Relaxed structures from a DFT study of interstitial O near the interface of amorphous HfO2 on amorphous Al2O3

They can include metastable forms and reference structures, such as a clean host or a free molecule. Learned potentials proposed many of the starting structures, and made any amorphous part.

A periodic cell (Al52Hf40O159), relaxed in r2SCAN:
251
Lattice="11 0 0 0 11 0 0 0 23.3476" pbc="T T T"
Al 3.315 7.169 0.017
O 0.758 4.526 0.146
Hf 0.053 6.564 0.238
Hf 4.7 2.309 0.439
Hf 1.192 9.509 0.353
O 2.414 0.174 0.54
O 9.676 3.086 0.508
O 3.761 5.462 0.529
O 7.123 7.264 0.631
Hf 8.175 1.844 0.811
Hf 4.518 10.001 0.968
O 10.066 8.244 1.148
Hf 8.073 8.951 1.101
O 1.75 7.608 1.164
O 4.428 7.834 1.327
O 8.603 10.983 1.471
O 7.484 4.977 1.593
O 0.987 1.945 1.685
O 6.319 9.841 1.789
Hf 5.362 5.835 1.858
O 4.403 1.164 2.007
O 5.068 3.769 1.952
O 10.199 5.675 2.026
Hf 0.07 3.783 2.145
O 0.884 9.841 2.369
O 7.056 1.765 2.603
O 3.439 9.941 2.645
Hf 2.341 0.723 2.766
O 1.651 4.404 3.029
Hf 2.897 7.999 3.06
Hf 10.668 8.288 3.149
O 8.434 9.023 3.18
Hf 8.418 5.267 3.344
O 3.909 6.285 3.326
Hf 7.372 10.893 3.377
O 9.544 3.486 3.529
O 6.601 6.462 3.506
Hf 5.276 2.629 3.648
O 1.198 7.149 3.697
O 3.473 1.819 4.138
O 9.408 6.954 4.215
O 7.086 3.963 4.347
O 8.975 0.56 4.453
O 1.258 0.83 4.46
O 4.492 4.219 4.6
Hf 2.58 5.159 4.6
O 6.313 9.737 4.695
Hf 7.46 7.949 4.783
O 3.185 8.549 4.945
Hf 8.396 2.497 5.04
O 10.751 9.118 4.978
O 6.453 1.533 5.106
Hf 10.743 0.068 5.481
O 1.885 3.5 5.556
Hf 5.693 5.546 5.625
O 7.721 6.051 5.782
O 5.724 7.571 5.844
O 1.274 6.029 6.045
Hf 4.628 9.262 5.998
O 4.179 0.249 6.065
Hf 2.614 1.607 6.102
O 10.002 5.059 6.138
Hf 10.484 7.165 6.109
O 10.268 2.065 6.18
O 8.524 8.637 6.299
O 3.772 5.874 6.421
O 1.41 10.986 6.839
O 8.053 3.123 6.913
O 4.342 2.789 6.986
Hf 0.594 4.089 6.997
Hf 5.677 1.217 7.119
O 0.892 8.186 7.317
O 7.707 0.731 7.428
O 9.905 10.586 7.385
O 6.231 4.957 7.502
Hf 8.374 5.071 7.492
Hf 2.519 6.921 7.638
O 5.829 10.136 7.733
O 1.597 2.423 7.815
O 3.692 8.649 7.823
Hf 7.904 9.748 7.81
O 9.552 6.914 7.879
Hf 9.374 1.722 8.065
O 10.042 3.747 8.408
O 1.475 5.295 8.393
Hf 0.602 9.913 8.356
O 3.77 0.769 8.633
Hf 4.867 3.964 8.615
O 5.965 2.273 8.934
O 7.179 7.965 8.913
O 4.108 5.875 9.243
O 0.027 0.842 9.338
Hf 4.267 9.957 9.312
Hf 2.161 1.659 9.606
O 8.345 5.387 9.55
O 3.152 3.511 9.676
O 8.682 10.047 9.661
O 6.09 8.371 9.848
O 2.106 10.266 9.766
O 2.18 7.266 9.928
Hf 9.327 7.254 9.877
O 10.954 8.605 9.912
O 8.795 2.13 9.96
Hf 2.134 5.199 10.277
O 0.754 3.741 10.549
Hf 9.557 3.97 10.503
O 5.797 10.87 10.481
O 5.618 3.969 10.777
Hf 4.58 7.01 10.827
Hf 5.613 1.861 10.903
O 10.473 6.004 10.986
O 3.842 8.847 11.07
Hf 10.131 0.74 11.215
O 3.711 1.503 11.22
Hf 7.351 9.762 11.157
Hf 1.505 8.834 11.276
O 8.372 7.953 11.486
O 1.252 1.393 11.577
O 8.172 0.418 11.897
O 3.272 5.936 11.971
O 6.193 6.472 11.992
O 10.123 2.597 12.073
O 8.262 4.394 12.064
Al 6.532 4.702 12.067
O 10.946 10.064 12.094
Al 0.822 3.107 12.216
Al 2.731 1.191 12.698
O 6.432 2.157 12.74
Al 10.741 6.243 12.738
O 1.144 7.39 12.777
Al 7.493 7.357 12.972
O 6.871 9.128 13.049
O 0.602 4.726 13.074
O 2.135 10.428 13.173
O 2.229 2.895 13.323
Al 8.137 1.403 13.407
O 9.07 6.348 13.532
O 4.244 0.644 13.63
Al 2.771 6.604 13.602
O 9.8 0.698 13.764
O 6.592 4.607 13.866
Al 0.329 10.655 13.853
Al 8.38 4.566 13.981
O 3.563 8.2 13.954
Al 5.595 1.572 14.206
Al 3.576 10.018 14.244
O 8.672 2.845 14.342
O 4.38 5.876 14.461
O 7.001 0.531 14.575
Al 1.529 4.075 14.65
O 6.761 7.287 14.735
Al 6.841 9.764 14.7
O 0.893 1.192 14.861
Al 10.254 2.103 14.945
O 1.955 5.831 15.037
Al 4.912 7.545 15.001
Al 5.391 4.628 15.133
O 10.849 9.623 15.21
O 5.18 9.503 15.294
O 5.207 2.824 15.405
O 10.863 3.802 15.358
O 8.233 9.189 15.626
O 8.438 5.211 15.793
O 3.073 10.802 15.764
Al 8.212 7.309 15.887
Al 2.208 1.342 16.025
O 2.42 3.194 15.964
O 9.988 7.076 16.2
Al 9.35 10.421 16.347
O 9.701 1.218 16.37
Al 10.26 5.182 16.429
Al 0.067 8.446 16.503
O 4.312 7.349 16.663
Al 2.291 6.257 16.785
O 5.865 4.907 16.877
Al 4.347 10.304 16.992
O 1.64 7.919 17.141
Al 5.518 2.4 17.164
O 5.306 0.727 17.325
Al 7.648 4.668 17.327
O 0.743 5.507 17.34
O 7.261 2.855 17.358
O 7.366 7.181 17.481
Al 8.53 1.661 17.575
O 10.357 9.687 17.633
O 8.023 10.985 17.6
O 2.499 1.554 17.734
Al 2.547 3.393 17.762
Al 5.617 7.627 17.802
O 9.602 4.386 17.935
O 3.209 5.175 17.872
O 5.532 9.343 18.02
O 2.964 10.076 18.193
O 4.421 3.171 18.412
Al 4.916 4.988 18.449
Al 2.127 8.659 18.678
Al 6.875 10.267 18.689
O 1.183 3.547 18.939
Al 0.175 5.05 19.019
O 9.144 2.066 19.145
O 7.628 5.138 19.066
Al 2.696 0.515 19.242
O 5.324 6.594 19.168
Al 10.702 10.38 19.234
Al 8.016 6.991 19.265
O 0.865 0.642 19.544
O 9.736 6.898 19.499
O 7.657 8.881 19.505
Al 8.831 3.857 19.59
O 0.695 8.996 19.674
O 1.132 6.266 19.949
O 3.075 7.929 19.939
O 6.713 0.448 20.085
Al 1.009 2.313 20.196
O 2.762 2.001 20.281
O 5.367 4.452 20.267
Al 3.988 3.223 20.383
O 9.462 10.79 20.395
Al 8.276 1.293 20.538
O 10.285 4.247 20.542
Al 0.015 7.565 20.452
O 3.793 10.657 20.529
Al 2.701 6.322 20.776
O 7.856 3.063 20.872
Al 5.733 6.107 20.982
O 7.273 6.997 20.995
O 2.994 4.544 21.118
Al 3.989 8.905 21.141
Al 7.258 8.736 21.215
Al 5.292 0.329 21.253
O 5.083 2.26 21.413
O 5.672 9.394 21.545
Al 6.396 3.507 21.648
O 4.334 6.982 21.717
O 0.487 2.423 21.908
Al 9.546 10.634 22.144
O 0.071 8.098 22.163
O 8.477 1.018 22.311
Al 10.382 3.882 22.349
O 6.399 5.116 22.413
O 1.946 6.362 22.42
O 8.395 9.314 22.444
O 9.445 5.55 22.724
O 3.121 8.98 22.778
Al 2.514 4.579 22.898
O 0.079 10.966 22.899
O 5.165 0.416 23.031
O 2.83 2.814 23.23
Al 1.35 1.565 23.29
O 6.631 2.74 23.3
Al 7.781 5.739 23.34

A periodic cell (Al52Hf40O159), relaxed in r2SCAN:
251
Lattice="11 0 0 0 11 0 0 0 23.3476" pbc="T T T"
Al 3.318 7.171 0.019
O 0.761 4.528 0.148
Hf 0.056 6.566 0.239
Hf 4.703 2.31 0.441
Hf 1.195 9.511 0.356
O 2.417 0.176 0.543
O 9.679 3.088 0.511
O 3.764 5.464 0.531
O 7.128 7.267 0.632
Hf 8.178 1.846 0.813
Hf 4.521 10.003 0.97
Hf 8.077 8.953 1.103
O 1.753 7.61 1.166
O 10.071 8.247 1.15
O 4.431 7.836 1.329
O 8.606 10.985 1.474
O 7.487 4.98 1.595
O 0.99 1.947 1.687
O 6.322 9.843 1.79
Hf 5.365 5.836 1.86
O 4.406 1.167 2.009
O 5.071 3.771 1.954
O 10.202 5.678 2.029
Hf 0.072 3.785 2.147
O 0.889 9.841 2.372
O 7.059 1.767 2.605
O 3.444 9.944 2.648
Hf 2.344 0.725 2.768
O 1.654 4.405 3.03
Hf 2.901 8.002 3.062
Hf 10.672 8.287 3.151
O 8.437 9.025 3.182
Hf 8.42 5.269 3.346
O 3.912 6.287 3.329
Hf 7.375 10.896 3.379
O 9.547 3.489 3.531
O 6.604 6.464 3.507
Hf 5.278 2.631 3.65
O 1.202 7.149 3.699
O 3.474 1.822 4.14
O 9.411 6.955 4.217
O 7.088 3.966 4.349
O 8.977 0.562 4.455
O 1.26 0.832 4.462
O 4.494 4.221 4.601
Hf 2.582 5.163 4.602
O 6.316 9.739 4.697
Hf 7.463 7.951 4.784
O 3.187 8.552 4.947
Hf 8.399 2.5 5.042
O 10.755 9.119 4.979
O 6.456 1.535 5.109
Hf 10.746 0.07 5.483
O 1.886 3.503 5.559
Hf 5.694 5.549 5.626
O 7.722 6.054 5.783
O 5.726 7.574 5.845
O 1.275 6.032 6.048
Hf 4.629 9.265 6
O 4.181 0.253 6.067
Hf 2.615 1.61 6.104
O 10.004 5.062 6.141
Hf 10.485 7.168 6.112
O 10.27 2.067 6.182
O 8.528 8.64 6.3
O 3.774 5.877 6.423
O 1.412 10.989 6.842
O 8.055 3.125 6.915
O 4.344 2.792 6.988
Hf 0.596 4.093 7
Hf 5.68 1.22 7.122
O 0.894 8.189 7.32
O 7.708 0.733 7.434
O 9.906 10.588 7.387
O 6.233 4.959 7.502
Hf 8.375 5.074 7.494
Hf 2.521 6.925 7.64
O 5.83 10.139 7.734
O 1.599 2.426 7.817
O 3.694 8.652 7.824
Hf 7.904 9.749 7.811
O 9.553 6.918 7.881
Hf 9.377 1.725 8.068
O 10.044 3.751 8.411
O 1.477 5.298 8.395
Hf 0.603 9.916 8.359
O 3.773 0.773 8.635
Hf 4.869 3.967 8.616
O 5.967 2.276 8.936
O 7.175 7.963 8.91
O 4.11 5.877 9.245
O 0.029 0.844 9.341
Hf 4.269 9.96 9.314
Hf 2.163 1.66 9.608
O 8.346 5.391 9.552
O 3.154 3.513 9.679
O 8.681 10.035 9.661
O 6.09 8.375 9.848
O 2.108 10.27 9.768
O 2.186 7.269 9.931
Hf 9.326 7.26 9.879
O 10.959 8.607 9.915
O 8.799 2.132 9.963
Hf 2.138 5.202 10.278
Hf 9.559 3.976 10.505
O 5.8 10.873 10.482
O 0.755 3.747 10.551
O 5.619 3.972 10.78
Hf 4.58 7.015 10.829
Hf 5.614 1.865 10.906
O 10.471 6.009 10.989
O 3.844 8.852 11.074
Hf 10.135 0.748 11.221
O 3.712 1.505 11.223
Hf 7.352 9.765 11.16
Hf 1.508 8.838 11.279
O 8.371 7.955 11.489
O 1.254 1.399 11.58
O 8.175 0.42 11.897
O 3.274 5.939 11.974
O 6.192 6.477 11.994
O 10.125 2.605 12.077
O 8.262 4.397 12.065
Al 6.533 4.706 12.068
O 10.948 10.068 12.096
Al 0.824 3.114 12.218
Al 2.732 1.195 12.701
O 6.434 2.158 12.742
Al 10.742 6.248 12.74
O 1.145 7.395 12.78
Al 7.493 7.36 12.975
O 0.604 4.731 13.077
O 6.871 9.132 13.051
O 2.136 10.431 13.174
O 2.231 2.9 13.326
Al 8.137 1.406 13.408
O 9.071 6.352 13.535
O 4.243 0.649 13.636
Al 2.773 6.608 13.605
O 9.803 0.703 13.762
O 6.594 4.611 13.867
Al 0.331 10.658 13.855
Al 8.381 4.569 13.982
O 3.563 8.204 13.957
Al 5.597 1.576 14.21
Al 3.576 10.021 14.247
O 8.673 2.848 14.344
O 4.38 5.881 14.465
O 7.004 0.533 14.577
Al 1.531 4.078 14.653
O 6.762 7.29 14.738
Al 6.842 9.767 14.703
O 0.894 1.195 14.863
Al 10.255 2.107 14.945
O 1.956 5.834 15.04
Al 4.913 7.549 15.005
Al 5.393 4.633 15.135
O 10.85 9.626 15.211
O 5.181 9.507 15.297
O 5.209 2.83 15.405
O 10.864 3.804 15.36
O 8.234 9.191 15.628
O 8.439 5.214 15.795
O 3.069 10.8 15.768
Al 8.214 7.311 15.889
Al 2.209 1.343 16.028
O 2.421 3.196 15.967
O 9.989 7.079 16.201
Al 9.351 10.423 16.348
O 9.7 1.221 16.37
Al 10.261 5.184 16.431
Al 0.069 8.449 16.504
O 4.316 7.355 16.667
Al 2.29 6.259 16.788
O 5.867 4.911 16.879
Al 4.349 10.306 16.993
O 1.642 7.922 17.143
Al 5.518 2.406 17.164
O 5.302 0.733 17.315
Al 7.65 4.669 17.329
O 0.743 5.51 17.343
O 7.262 2.857 17.361
O 7.369 7.184 17.484
Al 8.53 1.663 17.576
O 10.36 9.69 17.634
O 8.025 10.987 17.603
O 2.498 1.556 17.737
Al 2.548 3.394 17.764
Al 5.621 7.631 17.805
O 9.602 4.387 17.936
O 3.21 5.179 17.874
O 5.537 9.349 18.024
O 2.969 10.077 18.196
O 4.422 3.174 18.414
Al 4.917 4.992 18.451
Al 2.13 8.661 18.68
Al 6.884 10.265 18.696
O 1.184 3.55 18.942
Al 0.176 5.053 19.022
O 9.146 2.067 19.146
O 7.631 5.14 19.068
Al 2.699 0.517 19.244
O 5.327 6.597 19.171
Al 10.705 10.383 19.236
Al 8.02 6.991 19.268
O 0.868 0.643 19.548
O 9.741 6.895 19.501
O 7.665 8.88 19.51
Al 8.834 3.858 19.592
O 0.697 8.997 19.674
O 3.077 7.932 19.942
O 1.135 6.267 19.951
O 6.716 0.449 20.087
Al 1.012 2.315 20.198
O 2.765 2.003 20.283
O 5.37 4.454 20.268
Al 3.991 3.225 20.384
O 9.465 10.792 20.397
Al 8.279 1.295 20.54
O 10.286 4.248 20.544
Al 0.019 7.566 20.453
O 3.796 10.66 20.532
Al 2.705 6.324 20.778
O 7.858 3.064 20.874
Al 5.736 6.108 20.984
O 7.277 6.997 20.999
O 2.997 4.546 21.12
Al 3.991 8.907 21.143
Al 7.261 8.735 21.22
Al 5.295 0.331 21.254
O 5.085 2.261 21.414
O 5.676 9.395 21.546
Al 6.399 3.509 21.649
O 4.337 6.984 21.719
O 0.49 2.425 21.91
Al 9.549 10.637 22.146
O 0.073 8.099 22.163
O 8.481 1.02 22.313
Al 10.385 3.884 22.351
O 6.401 5.118 22.416
O 1.95 6.364 22.422
O 8.399 9.316 22.447
O 9.448 5.551 22.726
O 3.124 8.982 22.78
Al 2.517 4.58 22.9
O 0.083 10.967 22.901
O 5.168 0.417 23.033
O 2.833 2.816 23.233
Al 1.353 1.567 23.292
O 6.634 2.741 23.302
Al 7.784 5.741 23.341

A periodic cell (Al52Hf40O159, charge +1, net moment 1 μB), relaxed in r2SCAN:
251
Lattice="11 0 0 0 11 0 0 0 23.3476" pbc="T T T"
Al 3.311 7.156 0.009
O 0.757 4.515 0.144
Hf 0.062 6.555 0.226
Hf 4.699 2.312 0.443
Hf 1.196 9.493 0.354
O 2.425 0.164 0.544
O 9.675 3.087 0.505
O 3.755 5.451 0.533
O 7.134 7.27 0.615
Hf 8.182 1.846 0.811
Hf 4.534 9.984 0.938
Hf 8.104 8.938 1.092
O 1.76 7.593 1.168
O 10.098 8.246 1.159
O 4.436 7.818 1.313
O 8.6 10.979 1.476
O 7.496 4.991 1.579
O 0.982 1.927 1.674
Hf 5.378 5.825 1.819
O 6.327 9.815 1.791
O 4.426 1.181 2.022
O 5.083 3.773 1.952
O 10.221 5.685 2.037
Hf 0.077 3.769 2.127
O 0.935 9.802 2.391
O 3.486 9.944 2.629
Hf 2.342 0.705 2.748
O 7.106 1.776 2.657
O 1.664 4.38 3.008
Hf 2.947 8.006 3.04
Hf 10.73 8.213 3.154
O 8.448 9.01 3.17
Hf 8.426 5.262 3.329
Hf 7.373 10.873 3.339
O 3.97 6.299 3.365
O 9.533 3.477 3.505
O 6.606 6.494 3.467
Hf 5.256 2.632 3.653
O 1.282 7.079 3.69
O 3.444 1.814 4.132
O 9.435 6.944 4.218
O 7.056 3.968 4.303
O 1.216 0.858 4.418
O 8.946 0.521 4.482
O 4.423 4.202 4.594
Hf 2.513 5.221 4.575
Hf 7.457 7.948 4.723
O 6.391 9.77 4.766
O 3.183 8.588 4.924
Hf 8.358 2.473 4.975
O 10.776 9.092 4.97
O 6.407 1.569 5.157
Hf 10.745 0.063 5.449
Hf 5.607 5.595 5.506
O 1.844 3.553 5.564
O 7.697 6.032 5.679
O 5.737 7.611 5.837
Hf 4.6 9.287 6.022
O 4.142 0.27 6.085
Hf 2.591 1.656 6.063
O 9.973 5.056 6.112
O 1.207 6.077 6.063
O 10.255 2.061 6.168
Hf 10.397 7.173 6.167
O 8.577 8.513 6.297
O 3.724 5.943 6.379
O 1.412 0.018 6.795
O 8.062 3.117 6.853
O 4.272 2.803 6.993
Hf 0.582 4.118 7.02
Hf 5.615 1.245 7.172
O 6.162 4.964 7.348
Hf 8.295 5.037 7.325
O 0.779 8.198 7.374
O 9.882 10.61 7.392
O 7.692 0.805 7.524
Hf 2.462 6.964 7.628
Hf 7.88 9.829 7.584
O 5.843 10.106 7.694
O 1.555 2.422 7.833
O 3.63 8.704 7.825
O 9.49 6.738 8.018
Hf 9.399 1.775 8.061
Hf 0.674 9.995 8.341
O 9.986 3.818 8.446
O 1.534 5.279 8.373
Hf 4.842 4.034 8.571
O 3.875 0.789 8.675
O 5.986 2.4 8.903
O 4.118 5.924 9.284
O 10.993 0.805 9.361
O 8.371 9.312 9.39
Hf 4.288 9.914 9.405
O 7.903 4.944 9.492
O 7.554 6.242 9.54
Hf 2.229 1.662 9.604
O 3.182 3.513 9.663
O 2.146 10.345 9.756
O 2.076 7.286 9.885
Hf 9.487 7.529 9.916
O 8.85 2.123 9.995
O 5.823 8.466 10.01
O 10.981 8.803 9.951
Hf 2.207 5.253 10.277
O 5.836 10.966 10.427
O 0.787 3.82 10.573
Hf 9.62 3.935 10.581
O 5.578 4.016 10.818
Hf 5.591 1.927 10.863
Hf 4.64 7.092 10.861
O 10.315 6.016 10.968
Hf 7.218 9.646 11.109
O 3.718 1.526 11.25
O 3.654 8.877 11.188
Hf 10.21 0.778 11.296
Hf 1.561 8.881 11.358
O 1.294 1.443 11.577
O 8.449 7.985 11.578
O 8.252 0.273 11.792
O 8.25 4.391 12.043
O 3.238 5.978 11.978
O 6.219 6.473 12.025
O 10.186 2.653 12.1
Al 6.514 4.702 12.103
O 0.002 10.096 12.132
Al 0.896 3.164 12.226
Al 2.754 1.207 12.729
O 6.472 2.093 12.688
Al 10.7 6.246 12.729
O 1.087 7.407 12.762
Al 7.512 7.345 13
O 6.768 9.093 13.011
O 0.61 4.761 13.077
O 2.147 10.444 13.199
Al 8.131 1.328 13.337
O 2.253 2.915 13.36
O 4.259 0.639 13.643
O 9.053 6.31 13.555
Al 2.755 6.599 13.611
O 9.832 0.719 13.692
O 6.588 4.573 13.881
Al 0.35 10.659 13.889
Al 8.376 4.537 14.003
O 3.531 8.193 13.988
Al 5.626 1.557 14.188
O 8.65 2.801 14.29
Al 3.586 10.016 14.265
O 7.017 0.482 14.527
O 4.38 5.862 14.46
Al 1.52 4.088 14.679
O 6.758 7.291 14.745
Al 6.82 9.72 14.678
O 0.881 1.195 14.88
Al 10.232 2.102 14.924
Al 4.894 7.53 15.014
Al 5.377 4.607 15.144
O 1.951 5.837 15.052
O 10.834 9.62 15.218
O 10.835 3.802 15.341
O 5.168 9.49 15.304
O 5.216 2.797 15.398
O 8.224 9.175 15.607
O 8.427 5.187 15.802
O 3.072 10.811 15.775
Al 8.203 7.301 15.903
Al 2.201 1.346 16.042
O 2.407 3.2 15.985
O 9.976 7.068 16.207
O 9.659 1.2 16.333
Al 10.251 5.178 16.437
Al 9.324 10.402 16.358
Al 0.058 8.438 16.51
O 4.3 7.327 16.675
Al 2.294 6.257 16.801
O 5.854 4.891 16.882
Al 4.34 10.304 17.007
O 1.631 7.915 17.149
Al 5.513 2.389 17.168
O 5.314 0.715 17.346
Al 7.638 4.653 17.335
O 0.741 5.495 17.339
O 7.255 2.843 17.359
O 7.354 7.175 17.489
Al 8.518 1.645 17.571
O 10.344 9.678 17.638
O 8.015 10.967 17.609
O 2.504 1.552 17.747
Al 2.546 3.391 17.779
Al 5.606 7.618 17.812
O 9.601 4.38 17.942
O 3.204 5.173 17.897
O 5.516 9.333 18.029
O 2.957 10.072 18.2
O 4.42 3.164 18.421
Al 4.914 4.979 18.461
Al 2.121 8.655 18.684
Al 6.858 10.261 18.697
O 1.18 3.538 18.948
Al 0.173 5.038 19.019
O 9.134 2.057 19.14
O 7.622 5.128 19.07
O 5.327 6.585 19.181
Al 10.699 10.374 19.235
Al 2.695 0.508 19.251
Al 8.003 6.983 19.276
O 0.863 0.634 19.546
O 9.723 6.901 19.507
O 7.63 8.868 19.519
Al 8.829 3.847 19.591
O 0.691 8.992 19.679
O 1.123 6.26 19.948
O 3.073 7.921 19.939
O 6.711 0.439 20.098
Al 1.009 2.302 20.199
O 2.761 1.989 20.295
O 5.369 4.441 20.277
Al 3.988 3.212 20.388
O 9.459 10.785 20.394
Al 8.275 1.286 20.54
O 10.28 4.241 20.542
Al 0.009 7.561 20.451
O 3.8 10.647 20.535
Al 2.695 6.312 20.768
O 7.859 3.057 20.882
Al 5.726 6.098 20.99
O 7.273 6.981 21.019
O 2.992 4.536 21.117
Al 3.989 8.895 21.141
Al 7.251 8.725 21.232
Al 5.293 0.327 21.261
O 5.082 2.255 21.424
O 5.667 9.383 21.585
Al 6.396 3.501 21.653
O 4.328 6.974 21.72
O 0.482 2.413 21.908
Al 9.557 10.632 22.139
O 0.077 8.094 22.165
O 8.488 1.014 22.318
Al 10.381 3.873 22.341
O 6.381 5.109 22.433
O 1.943 6.35 22.416
O 8.41 9.309 22.442
O 9.453 5.548 22.721
O 3.114 8.97 22.777
Al 2.511 4.566 22.893
O 0.088 10.957 22.905
O 5.18 0.421 23.041
O 2.827 2.804 23.232
Al 1.351 1.55 23.281
O 6.636 2.735 23.312
Al 7.786 5.748 23.314
